Computed values

With SevenNet-l3i5 (machine-learned potential), we obtain for Sr2ScNbO6 (P4/mbm) an average volume per atom of 13.6 A^3/atom.